manganese mercury telluride Mn$_{3}$HgTe$_{4}$ in Pm by DFT (r2SCAN) (remark: not the ground state) => avg. NN distance at the Mn site (4 neighbors) 2.757 Å